Relaxed structures from a DFT study of these cases:
- MoO2Cl2 adsorbed on a full inhibitor layer of (dimethylamino)trimethylsilane (bound by SiMe3(NMe2) → SiC5H14N* + ½ H2; 1.9 per nm²) on bare Ir(111)
- the reaction MoO2Cl2 → MoO2Cl* + Cl* at a full inhibitor layer of (dimethylamino)trimethylsilane (bound by SiMe3(NMe2) → SiC5H14N* + ½ H2; 1.9 per nm²) on bare Ir(111)
- the reaction [C5H14NSi]* + MoO2Cl2 → Cl* + [C5H14NSi]MoO2Cl* at a full inhibitor layer of (dimethylamino)trimethylsilane (bound by SiMe3(NMe2) → SiC5H14N* + ½ H2; 1.9 per nm²) on bare Ir(111)
- MoO2Cl2 adsorbed on a full inhibitor layer of (dimethylamino)trimethylsilane (bound by SiMe3(NMe2) → SiC5H14N* + ½ H2; 1.9 per nm²), less one molecule per cell, on bare Ir(111)
- the reaction MoO2Cl2 → MoO2Cl* + Cl* at a full inhibitor layer of (dimethylamino)trimethylsilane (bound by SiMe3(NMe2) → SiC5H14N* + ½ H2; 1.9 per nm²), less one molecule per cell, on bare Ir(111)

They can include metastable forms and reference structures, such as a clean host or a free molecule. Learned potentials proposed many of the starting structures, and made any amorphous part.

A slab (C15Cl2H42Ir100MoN3O2Si3), relaxed in r2SCAN+rVV10 with the first 50 atoms held:
168
Lattice="13.5546 0 0 -6.7773 11.7386 0 0 0 27.5" pbc="T T F"
Ir 0 1.565 6
Ir 2.711 1.565 6
Ir 5.422 1.565 6
Ir 8.133 1.565 6
Ir 10.844 1.565 6
Ir -1.355 3.913 6
Ir 1.356 3.913 6
Ir 4.066 3.913 6
Ir 6.777 3.913 6
Ir 9.488 3.913 6
Ir -2.711 6.261 6
Ir 0 6.261 6
Ir 2.711 6.261 6
Ir 5.422 6.261 6
Ir 8.133 6.261 6
Ir -4.066 8.608 6
Ir -1.355 8.608 6
Ir 1.356 8.608 6
Ir 4.066 8.608 6
Ir 6.777 8.608 6
Ir -5.422 10.956 6
Ir -2.711 10.956 6
Ir 0 10.956 6
Ir 2.711 10.956 6
Ir 5.422 10.956 6
Ir 1.355 0.783 8.213
Ir 4.066 0.783 8.213
Ir 6.777 0.783 8.213
Ir 9.488 0.783 8.213
Ir 12.199 0.783 8.213
Ir 0 3.13 8.213
Ir 2.711 3.13 8.213
Ir 5.422 3.13 8.213
Ir 8.133 3.13 8.213
Ir 10.844 3.13 8.213
Ir -1.356 5.478 8.213
Ir 1.355 5.478 8.213
Ir 4.066 5.478 8.213
Ir 6.777 5.478 8.213
Ir 9.488 5.478 8.213
Ir -2.711 7.826 8.213
Ir 0 7.826 8.213
Ir 2.711 7.826 8.213
Ir 5.422 7.826 8.213
Ir 8.133 7.826 8.213
Ir -4.066 10.174 8.213
Ir -1.355 10.174 8.213
Ir 1.355 10.174 8.213
Ir 4.066 10.174 8.213
Ir 6.777 10.174 8.213
Ir 0.003 0.008 10.377
Ir 2.722 0.003 10.43
Ir 8.138 -0.001 10.384
Ir 10.843 0.003 10.392
Ir 1.366 2.348 10.408
Ir 4.06 2.34 10.4
Ir 6.777 2.344 10.389
Ir 9.504 2.341 10.402
Ir 12.194 2.346 10.418
Ir -2.688 4.677 10.418
Ir 0.002 4.695 10.379
Ir 2.702 4.687 10.415
Ir 5.419 4.709 10.415
Ir 8.136 4.689 10.385
Ir -4.066 7.041 10.376
Ir -1.355 7.045 10.374
Ir 1.366 7.047 10.38
Ir 4.078 7.048 10.431
Ir 6.765 7.032 10.4
Ir -5.421 9.389 10.382
Ir -2.711 9.411 10.405
Ir 0.001 9.397 10.382
Ir 2.724 9.388 10.407
Ir 5.413 9.381 10.396
Ir -1.373 11.733 10.411
Ir 0.007 1.512 12.529
Ir 8.156 6.245 12.549
Ir -0.006 6.316 12.536
Ir -4.078 8.584 12.549
Ir -1.346 8.602 12.55
Ir 6.795 8.613 12.544
Ir 2.689 10.968 12.548
Ir 5.437 10.951 12.532
Ir 5.447 1.58 12.553
Ir 8.126 1.563 12.556
Ir -1.361 3.948 12.593
Ir 1.366 3.948 12.583
Ir 4.073 3.912 12.551
Ir 6.791 3.901 12.561
Ir 9.484 3.912 12.558
Ir -2.717 6.281 12.559
Ir 2.702 6.27 12.559
Ir 1.345 8.614 12.557
Ir -5.439 10.935 12.554
Ir 0.011 10.948 12.552
Ir 2.717 1.575 12.679
Ir 10.838 1.551 12.731
Ir 5.438 6.254 12.721
Ir 4.064 8.632 12.677
Ir -2.711 10.934 12.716
Cl 0.021 3.992 14.656
C 11.214 1.266 14.808
C 2.772 1.747 14.78
C 4.085 8.87 14.777
H 11.523 0.213 14.924
H 2.402 5.668 14.914
H -5.901 10.399 14.9
N 5.528 6.255 14.993
H 7.648 6.251 14.988
N -2.677 10.841 14.978
H -0.565 10.767 15.009
H 12.119 1.834 15.064
H 1.912 2.327 15.131
H 3.665 2.314 15.069
H -1.975 8.847 15.144
H -3.739 9.006 15.109
H 3.167 9.389 15.086
H 4.924 9.515 15.068
H 5.53 0.654 15.2
H 11.069 4.089 15.25
H 6.271 4.282 15.163
H 4.505 4.409 15.187
H 6.917 7.854 15.175
H 7.815 2.137 15.331
H 8.05 0.404 15.386
H 9.307 4.082 15.384
C 5.428 4.88 15.53
C 6.823 6.803 15.46
C -2.818 9.457 15.487
C -1.376 11.344 15.472
Si 2.775 0.159 15.699
Si 4.178 7.285 15.706
C 2.616 6.279 15.799
C -5.605 10.953 15.799
C 8.223 1.329 15.946
C 10.244 4.191 15.949
H 1.761 6.95 15.925
H -6.394 11.683 16.011
Si 10.051 1.449 16.231
H 10.279 5.181 16.405
H 6.905 6.706 16.549
H 5.446 4.897 16.629
H -2.831 9.459 16.585
H -5.565 10.245 16.634
H -1.311 11.23 16.561
H 2.641 5.603 16.659
H 7.669 1.268 16.886
N 10.319 3.137 17.004
H 3.407 10.973 17.205
O -0.184 2.201 17.324
C 3.22 0.509 17.49
H 8.313 3.579 17.525
C 4.651 7.669 17.486
C 10.52 0.217 17.557
H 4.08 1.173 17.599
H 5.476 8.379 17.564
H 11.6 0.149 17.708
H 2.353 1.018 17.923
C 9.274 3.44 18.027
H 3.779 8.131 17.959
Mo -1.369 3.162 18.075
Cl -0.901 5.412 18.051
H 4.897 6.784 18.079
H -3.377 11.35 18.087
H 10.049 0.397 18.526
H 9.53 4.363 18.552
H 9.202 2.63 18.749
O 11.785 2.639 19.637

A slab (C15Cl2H42Ir100MoN3O2Si3), relaxed in r2SCAN+rVV10 with the first 50 atoms held:
168
Lattice="13.5546 0 0 -6.7773 11.7386 0 0 0 27.5" pbc="T T F"
Ir 0 1.565 6
Ir 2.711 1.565 6
Ir 5.422 1.565 6
Ir 8.133 1.565 6
Ir 10.844 1.565 6
Ir -1.355 3.913 6
Ir 1.356 3.913 6
Ir 4.066 3.913 6
Ir 6.777 3.913 6
Ir 9.488 3.913 6
Ir -2.711 6.261 6
Ir 0 6.261 6
Ir 2.711 6.261 6
Ir 5.422 6.261 6
Ir 8.133 6.261 6
Ir -4.066 8.608 6
Ir -1.355 8.608 6
Ir 1.356 8.608 6
Ir 4.066 8.608 6
Ir 6.777 8.608 6
Ir -5.422 10.956 6
Ir -2.711 10.956 6
Ir 0 10.956 6
Ir 2.711 10.956 6
Ir 5.422 10.956 6
Ir 1.355 0.783 8.213
Ir 4.066 0.783 8.213
Ir 6.777 0.783 8.213
Ir 9.488 0.783 8.213
Ir 12.199 0.783 8.213
Ir 0 3.13 8.213
Ir 2.711 3.13 8.213
Ir 5.422 3.13 8.213
Ir 8.133 3.13 8.213
Ir 10.844 3.13 8.213
Ir -1.356 5.478 8.213
Ir 1.355 5.478 8.213
Ir 4.066 5.478 8.213
Ir 6.777 5.478 8.213
Ir 9.488 5.478 8.213
Ir -2.711 7.826 8.213
Ir 0 7.826 8.213
Ir 2.711 7.826 8.213
Ir 5.422 7.826 8.213
Ir 8.133 7.826 8.213
Ir -4.066 10.174 8.213
Ir -1.355 10.174 8.213
Ir 1.355 10.174 8.213
Ir 4.066 10.174 8.213
Ir 6.777 10.174 8.213
Ir 0.002 0.002 10.379
Ir 2.723 0.005 10.43
Ir 8.138 0 10.378
Ir 10.844 0.008 10.392
Ir 1.366 2.34 10.402
Ir 4.06 2.341 10.399
Ir 6.775 2.345 10.387
Ir 9.503 2.341 10.398
Ir -1.362 2.364 10.443
Ir -2.708 4.689 10.379
Ir 0 4.691 10.385
Ir 2.719 4.698 10.381
Ir 5.42 4.713 10.41
Ir 8.131 4.693 10.381
Ir -4.04 7.03 10.416
Ir -1.354 7.045 10.377
Ir 1.341 7.034 10.418
Ir 6.763 7.037 10.4
Ir 4.075 7.051 10.43
Ir -5.421 9.393 10.382
Ir -2.711 9.411 10.408
Ir 0.002 9.397 10.38
Ir 2.724 9.39 10.407
Ir 5.414 9.387 10.397
Ir -1.37 11.736 10.405
Ir 0.01 1.555 12.55
Ir 5.444 1.586 12.549
Ir 1.378 3.914 12.546
Ir 4.062 3.914 12.549
Ir 9.465 3.909 12.544
Ir 8.137 6.25 12.55
Ir -1.338 8.628 12.541
Ir 6.788 8.622 12.545
Ir 0.02 10.953 12.549
Ir 5.442 10.964 12.54
Ir 8.123 1.562 12.556
Ir -1.351 3.889 12.571
Ir 6.786 3.906 12.551
Ir -2.752 6.288 12.584
Ir 0.038 6.289 12.582
Ir 2.705 6.254 12.558
Ir -4.085 8.604 12.55
Ir 1.351 8.621 12.559
Ir -5.44 10.942 12.555
Ir 2.695 10.972 12.551
Ir 2.709 1.579 12.684
Ir 10.836 1.562 12.738
Ir 5.426 6.256 12.723
Ir 4.07 8.64 12.668
Ir -2.698 10.941 12.712
Cl -1.348 5.503 14.559
C 2.697 1.712 14.79
C 4.086 8.898 14.763
C 11.165 1.583 14.86
H 2.324 5.713 14.937
H 11.881 2.392 15.043
H 7.588 6.178 15.002
N 5.469 6.25 14.986
H -5.463 9.959 14.952
N -2.574 10.887 14.964
H -0.461 10.969 14.96
H 11.69 0.64 15.07
H 1.784 2.217 15.125
H 3.536 2.343 15.106
H 7.725 2.741 15.141
H -3.474 8.966 15.133
H -1.705 8.962 15.111
H 3.172 9.42 15.067
H 4.922 9.541 15.066
H 5.524 0.804 15.163
H 6.126 4.251 15.157
H 4.366 4.45 15.158
H 6.903 7.801 15.209
H 8.935 3.979 15.417
H 1.808 11.407 15.363
C -1.305 11.485 15.435
C 5.306 4.878 15.513
C 6.778 6.749 15.474
C -2.588 9.498 15.48
H -6.371 11.309 15.615
Si 2.806 0.109 15.691
Si 4.149 7.318 15.698
C -5.458 10.725 15.733
C 8.5 3.068 15.84
C 2.558 6.349 15.799
H 1.725 7.053 15.897
Si 9.741 1.695 16.026
C 8.903 0.066 16.334
H -1.218 11.372 16.521
H 5.312 4.889 16.612
H 6.846 6.632 16.561
H -2.563 9.504 16.578
H 2.566 5.705 16.684
H -5.511 10.217 16.702
H 8.016 3.312 16.791
H -2.015 3.8 16.824
H 2.807 11.079 16.784
H 8.014 0.164 16.961
O 0.103 1.721 16.961
C 3.262 0.464 17.481
C 4.628 7.69 17.476
O 5.275 11.106 17.478
H 4.079 1.181 17.578
H 5.462 8.389 17.551
N 10.549 2.123 17.68
C 10.955 3.557 17.711
H 10.067 4.193 17.736
Mo 12.376 1.004 17.824
H 2.38 0.911 17.947
H 3.767 8.179 17.942
H 4.85 6.8 18.071
H -3.26 11.308 18.055
H -2.001 3.753 18.604
H 8.679 2.331 18.668
C 9.646 1.846 18.828
H 9.49 0.772 18.926
H 10.092 2.225 19.746
Cl 12.701 1.355 20.079

A slab (C15H42Ir100N3Si3), relaxed in r2SCAN+rVV10 with the first 50 atoms held:
163
Lattice="13.5546 0 0 -6.7773 11.7386 0 0 0 25" pbc="T T F"
Ir 0 1.565 6
Ir 2.711 1.565 6
Ir 5.422 1.565 6
Ir 8.133 1.565 6
Ir 10.844 1.565 6
Ir -1.355 3.913 6
Ir 1.356 3.913 6
Ir 4.066 3.913 6
Ir 6.777 3.913 6
Ir 9.488 3.913 6
Ir -2.711 6.261 6
Ir 0 6.261 6
Ir 2.711 6.261 6
Ir 5.422 6.261 6
Ir 8.133 6.261 6
Ir -4.066 8.608 6
Ir -1.355 8.608 6
Ir 1.356 8.608 6
Ir 4.066 8.608 6
Ir 6.777 8.608 6
Ir -5.422 10.956 6
Ir -2.711 10.956 6
Ir 0 10.956 6
Ir 2.711 10.956 6
Ir 5.422 10.956 6
Ir 1.355 0.783 8.213
Ir 4.066 0.783 8.213
Ir 6.777 0.783 8.213
Ir 9.488 0.783 8.213
Ir 12.199 0.783 8.213
Ir 0 3.13 8.213
Ir 2.711 3.13 8.213
Ir 5.422 3.13 8.213
Ir 8.133 3.13 8.213
Ir 10.844 3.13 8.213
Ir -1.356 5.478 8.213
Ir 1.355 5.478 8.213
Ir 4.066 5.478 8.213
Ir 6.777 5.478 8.213
Ir 9.488 5.478 8.213
Ir -2.711 7.826 8.213
Ir 0 7.826 8.213
Ir 2.711 7.826 8.213
Ir 5.422 7.826 8.213
Ir 8.133 7.826 8.213
Ir -4.066 10.174 8.213
Ir -1.355 10.174 8.213
Ir 1.355 10.174 8.213
Ir 4.066 10.174 8.213
Ir 6.777 10.174 8.213
Ir 0.002 0.003 10.381
Ir 2.722 0.007 10.433
Ir 10.843 0.007 10.395
Ir 1.364 2.342 10.405
Ir 4.061 2.342 10.4
Ir 6.778 2.346 10.389
Ir 9.499 2.344 10.394
Ir 12.192 2.344 10.407
Ir 0.002 4.692 10.387
Ir 2.719 4.697 10.384
Ir 5.422 4.712 10.416
Ir 8.133 4.693 10.385
Ir 10.845 4.69 10.383
Ir -4.064 7.044 10.382
Ir -1.354 7.046 10.379
Ir 1.364 7.045 10.386
Ir 4.078 7.048 10.439
Ir 6.766 7.037 10.402
Ir -5.42 9.393 10.387
Ir -2.709 9.412 10.413
Ir 0.002 9.394 10.385
Ir 2.724 9.385 10.412
Ir 5.413 9.387 10.402
Ir -1.371 11.734 10.409
Ir 1.361 11.736 10.384
Ir 0.011 1.572 12.543
Ir 4.064 3.915 12.55
Ir 8.16 6.245 12.549
Ir 6.797 8.618 12.546
Ir 5.437 10.953 12.537
Ir 5.449 1.584 12.551
Ir 8.132 1.564 12.558
Ir -1.35 3.937 12.561
Ir 1.346 3.931 12.554
Ir 6.793 3.899 12.558
Ir 9.499 3.915 12.556
Ir -2.706 6.266 12.56
Ir -0.005 6.26 12.565
Ir 2.69 6.251 12.561
Ir -4.076 8.589 12.553
Ir -1.34 8.591 12.553
Ir 1.342 8.602 12.559
Ir -5.438 10.943 12.557
Ir 0.015 10.947 12.551
Ir 2.69 10.965 12.551
Ir 2.709 1.589 12.683
Ir 10.851 1.567 12.7
Ir 5.439 6.25 12.719
Ir 4.065 8.631 12.677
Ir -2.704 10.94 12.713
C 11.337 1.3 14.735
C 2.699 1.774 14.787
C 4.095 8.859 14.776
H 12.324 1.75 14.937
H 2.414 5.635 14.949
H -5.782 10.305 14.923
H 11.441 0.225 14.956
N 5.552 6.247 14.982
H 7.673 6.253 14.971
N -2.627 10.905 14.974
H -0.507 10.921 14.974
H 1.788 2.299 15.106
H 3.54 2.406 15.093
H -1.848 8.944 15.148
H -3.615 9.031 15.138
H 3.182 9.377 15.098
H 4.936 9.504 15.065
H 5.526 0.778 15.167
H 9.321 4.125 15.23
H 6.317 4.281 15.159
H 4.548 4.392 15.176
H 6.933 7.853 15.164
H 7.896 1.611 15.27
C 6.847 6.8 15.445
C -1.337 11.464 15.446
C 5.465 4.87 15.521
C -2.709 9.522 15.5
Si 2.797 0.179 15.696
Si 4.203 7.272 15.701
H 8.573 0.093 15.837
H 10.969 4.346 15.781
C 2.645 6.258 15.822
C -5.545 10.907 15.809
C 10.032 3.836 16.015
H 1.795 6.933 15.955
H -6.387 11.59 15.962
C 8.518 1.163 16.055
Si 10.198 1.978 16.065
H 6.938 6.696 16.531
H -1.249 11.359 16.533
H 5.486 4.888 16.619
H -2.705 9.534 16.598
H 2.695 5.597 16.693
H -5.493 10.234 16.67
H 8.013 1.304 17.016
H 9.653 4.213 16.971
C 3.261 0.544 17.483
H -0.464 1.743 17.508
C 4.687 7.664 17.476
H 5.52 8.367 17.542
H 4.992 11.32 17.545
H 4.096 1.24 17.574
N 10.966 1.56 17.583
H -1.366 3.269 17.605
H 3.236 11.437 17.782
C 12.199 2.231 17.944
H 3.822 8.142 17.947
C 10.966 0.177 18.016
H 2.391 1.015 17.95
H 4.93 6.783 18.076
H -3.285 11.389 18.069
H -1.224 2.23 19.034
H 11.114 0.12 19.101

A slab (C15Cl2H42Ir100MoN3O2Si3, net moment 0.9 μB), relaxed in r2SCAN+rVV10 with the first 50 atoms held:
168
Lattice="13.5546 0 0 -6.7773 11.7386 0 0 0 27.5" pbc="T T F"
Ir 0 1.565 6
Ir 2.711 1.565 6
Ir 5.422 1.565 6
Ir 8.133 1.565 6
Ir 10.844 1.565 6
Ir -1.355 3.913 6
Ir 1.356 3.913 6
Ir 4.066 3.913 6
Ir 6.777 3.913 6
Ir 9.488 3.913 6
Ir -2.711 6.261 6
Ir 0 6.261 6
Ir 2.711 6.261 6
Ir 5.422 6.261 6
Ir 8.133 6.261 6
Ir -4.066 8.608 6
Ir -1.355 8.608 6
Ir 1.356 8.608 6
Ir 4.066 8.608 6
Ir 6.777 8.608 6
Ir -5.422 10.956 6
Ir -2.711 10.956 6
Ir 0 10.956 6
Ir 2.711 10.956 6
Ir 5.422 10.956 6
Ir 1.355 0.783 8.213
Ir 4.066 0.783 8.213
Ir 6.777 0.783 8.213
Ir 9.488 0.783 8.213
Ir 12.199 0.783 8.213
Ir 0 3.13 8.213
Ir 2.711 3.13 8.213
Ir 5.422 3.13 8.213
Ir 8.133 3.13 8.213
Ir 10.844 3.13 8.213
Ir -1.356 5.478 8.213
Ir 1.355 5.478 8.213
Ir 4.066 5.478 8.213
Ir 6.777 5.478 8.213
Ir 9.488 5.478 8.213
Ir -2.711 7.826 8.213
Ir 0 7.826 8.213
Ir 2.711 7.826 8.213
Ir 5.422 7.826 8.213
Ir 8.133 7.826 8.213
Ir -4.066 10.174 8.213
Ir -1.355 10.174 8.213
Ir 1.355 10.174 8.213
Ir 4.066 10.174 8.213
Ir 6.777 10.174 8.213
Ir 0.002 0.003 10.379
Ir 2.723 0.006 10.43
Ir 8.139 0 10.378
Ir 10.844 0.008 10.392
Ir 1.366 2.34 10.402
Ir 4.061 2.341 10.399
Ir 6.775 2.345 10.388
Ir 9.502 2.341 10.396
Ir -1.362 2.363 10.444
Ir -2.708 4.689 10.379
Ir -0.001 4.691 10.385
Ir 2.719 4.697 10.381
Ir 5.42 4.713 10.409
Ir 8.131 4.693 10.381
Ir -4.04 7.03 10.416
Ir -1.354 7.045 10.376
Ir 1.341 7.033 10.418
Ir 6.764 7.037 10.4
Ir 4.075 7.051 10.43
Ir -5.421 9.392 10.382
Ir -2.711 9.412 10.408
Ir 0.002 9.397 10.38
Ir 2.724 9.39 10.407
Ir 5.414 9.387 10.397
Ir -1.37 11.736 10.405
Ir 0.011 1.556 12.55
Ir 5.445 1.586 12.548
Ir 1.378 3.914 12.546
Ir 4.063 3.913 12.548
Ir 9.465 3.907 12.544
Ir -4.084 8.603 12.55
Ir -1.338 8.629 12.541
Ir 6.788 8.621 12.544
Ir 0.019 10.952 12.549
Ir 5.441 10.963 12.54
Ir 8.125 1.562 12.555
Ir -1.351 3.889 12.572
Ir 6.786 3.906 12.551
Ir 8.138 6.249 12.55
Ir -2.752 6.288 12.584
Ir 0.038 6.29 12.582
Ir 2.705 6.253 12.558
Ir 1.352 8.621 12.559
Ir -5.44 10.942 12.555
Ir 2.695 10.972 12.552
Ir 2.709 1.579 12.684
Ir 10.837 1.562 12.738
Ir 5.428 6.255 12.725
Ir 4.071 8.639 12.668
Ir -2.698 10.942 12.714
Cl -1.347 5.5 14.55
C 11.181 1.564 14.849
C 2.692 1.716 14.789
C 4.089 8.893 14.763
H 2.331 5.71 14.923
H -5.46 9.96 14.945
H 11.906 2.364 15.043
N 5.478 6.249 14.979
H 7.598 6.184 14.997
N -2.574 10.893 14.958
H -0.458 10.979 14.956
H 11.702 0.62 15.064
H 1.776 2.214 15.125
H 3.527 2.352 15.106
H 7.766 2.72 15.146
H -3.469 8.97 15.134
H -1.698 8.971 15.109
H 3.174 9.413 15.069
H 4.923 9.537 15.068
H 5.522 0.814 15.152
H 6.148 4.253 15.157
H 4.386 4.442 15.154
H 6.907 7.806 15.2
H 8.976 3.958 15.425
H 1.837 11.394 15.365
C -1.305 11.496 15.427
C 5.322 4.876 15.509
C 6.785 6.753 15.466
C -2.583 9.505 15.478
H -6.371 11.315 15.6
Si 2.804 0.113 15.694
Si 4.154 7.312 15.7
C -5.46 10.73 15.723
C 8.538 3.049 15.848
C 2.565 6.34 15.791
H 1.732 7.042 15.895
Si 9.779 1.675 16.048
C 8.932 0.047 16.338
H -1.218 11.388 16.514
H 5.327 4.89 16.607
H 6.853 6.639 16.554
H -2.557 9.514 16.575
H 2.573 5.687 16.67
H -5.523 10.224 16.693
H 8.047 3.3 16.794
H 2.836 11.059 16.786
H -1.961 3.765 16.851
H 8.044 0.143 16.966
O 0.138 1.706 16.996
C 3.267 0.466 17.479
C 4.633 7.677 17.475
O 5.267 11.061 17.52
H 4.088 1.179 17.573
H 5.464 8.38 17.555
N 10.586 2.092 17.694
C 10.996 3.524 17.731
H 10.112 4.166 17.749
H 2.387 0.919 17.944
Mo 12.421 0.956 17.864
H 3.772 8.163 17.945
H 4.857 6.784 18.065
H -3.259 11.309 18.054
H -1.967 3.714 18.629
H 8.704 2.312 18.659
C 9.667 1.821 18.831
H 9.506 0.749 18.93
H 10.103 2.199 19.753
Cl 12.666 1.382 20.138

A slab (C10Cl2H28Ir100MoN2O2Si2), relaxed in r2SCAN+rVV10 with the first 50 atoms held:
147
Lattice="13.5546 0 0 -6.7773 11.7386 0 0 0 25" pbc="T T F"
Ir 0 1.565 6
Ir 2.711 1.565 6
Ir 5.422 1.565 6
Ir 8.133 1.565 6
Ir 10.844 1.565 6
Ir -1.355 3.913 6
Ir 1.356 3.913 6
Ir 4.066 3.913 6
Ir 6.777 3.913 6
Ir 9.488 3.913 6
Ir -2.711 6.261 6
Ir 0 6.261 6
Ir 2.711 6.261 6
Ir 5.422 6.261 6
Ir 8.133 6.261 6
Ir -4.066 8.608 6
Ir -1.355 8.608 6
Ir 1.356 8.608 6
Ir 4.066 8.608 6
Ir 6.777 8.608 6
Ir -5.422 10.956 6
Ir -2.711 10.956 6
Ir 0 10.956 6
Ir 2.711 10.956 6
Ir 5.422 10.956 6
Ir 1.355 0.783 8.213
Ir 4.066 0.783 8.213
Ir 6.777 0.783 8.213
Ir 9.488 0.783 8.213
Ir 12.199 0.783 8.213
Ir 0 3.13 8.213
Ir 2.711 3.13 8.213
Ir 5.422 3.13 8.213
Ir 8.133 3.13 8.213
Ir 10.844 3.13 8.213
Ir -1.356 5.478 8.213
Ir 1.355 5.478 8.213
Ir 4.066 5.478 8.213
Ir 6.777 5.478 8.213
Ir 9.488 5.478 8.213
Ir -2.711 7.826 8.213
Ir 0 7.826 8.213
Ir 2.711 7.826 8.213
Ir 5.422 7.826 8.213
Ir 8.133 7.826 8.213
Ir -4.066 10.174 8.213
Ir -1.355 10.174 8.213
Ir 1.355 10.174 8.213
Ir 4.066 10.174 8.213
Ir 6.777 10.174 8.213
Ir 10.846 0.008 10.39
Ir 1.353 2.344 10.374
Ir 4.068 2.35 10.375
Ir 9.502 2.346 10.395
Ir 6.782 2.351 10.374
Ir 12.189 2.352 10.421
Ir -2.699 4.692 10.414
Ir -0.017 4.686 10.405
Ir 2.716 4.704 10.38
Ir 5.422 4.718 10.41
Ir 8.136 4.696 10.388
Ir -4.058 7.045 10.378
Ir 1.359 7.044 10.382
Ir 4.076 7.049 10.432
Ir 6.767 7.041 10.391
Ir -1.356 7.05 10.395
Ir -5.415 9.387 10.4
Ir -2.708 9.391 10.438
Ir -0.01 9.386 10.407
Ir 2.723 9.386 10.396
Ir 5.42 9.382 10.401
Ir -6.77 11.73 10.397
Ir -4.068 11.723 10.433
Ir -1.371 11.725 10.408
Ir 1.354 11.735 10.375
Ir 0.02 1.575 12.533
Ir 2.716 1.613 12.549
Ir 1.372 3.919 12.544
Ir 6.788 3.9 12.548
Ir 8.145 6.241 12.549
Ir -2.724 6.251 12.546
Ir 0.019 6.257 12.546
Ir 1.36 8.603 12.545
Ir 6.778 8.594 12.535
Ir 2.685 10.963 12.538
Ir 5.411 10.958 12.528
Ir 5.436 1.598 12.555
Ir 8.116 1.57 12.551
Ir 4.058 3.905 12.554
Ir 9.478 3.907 12.554
Ir 2.698 6.251 12.557
Ir -1.309 8.597 12.65
Ir -5.457 10.979 12.619
Ir -2.678 11.045 12.637
Ir 0.029 10.985 12.551
Ir 10.832 1.54 12.672
Ir -1.349 3.912 12.725
Ir 5.429 6.247 12.719
Ir -4.112 8.542 12.669
Ir 4.063 8.632 12.671
O -2.72 11.042 14.688
C 10.872 1.262 14.767
C 4.116 8.886 14.768
H 0.893 3.831 14.942
H 9.173 4.421 14.899
H 2.39 5.739 14.917
H 7.671 6.278 14.939
Mo -3.466 9.392 14.87
H 11.71 0.61 15.046
N -1.229 3.867 14.965
N 5.544 6.257 14.965
H 4.963 9.527 15.043
Cl -5.625 10.757 15.02
H 9.959 0.743 15.086
H 0.138 2.238 15.142
H 6.298 4.288 15.145
H -0.441 5.816 15.138
Cl -1.199 8.524 15.085
H 3.209 9.411 15.093
H 4.531 4.398 15.171
H -2.21 5.74 15.176
H 6.926 7.871 15.17
C 0.062 3.293 15.419
C 6.843 6.812 15.425
C 5.451 4.88 15.507
C -1.297 5.243 15.507
Si 10.983 2.845 15.7
Si 4.219 7.302 15.701
C 9.422 3.854 15.805
C 2.638 6.321 15.813
H 8.585 3.177 15.996
H 1.81 7.017 15.981
O -4.018 8.572 16.263
H 0.159 3.397 16.505
H 6.95 6.694 16.507
H 9.485 4.571 16.629
H 5.48 4.903 16.604
H -1.264 5.228 16.604
H 2.679 5.627 16.658
C 11.465 2.47 17.475
C 4.715 7.677 17.471
H 5.567 8.356 17.537
H 12.298 1.77 17.552
H 3.864 8.173 17.948
H 10.6 1.999 17.951
H -1.85 3.361 18.061
H 4.938 6.786 18.063
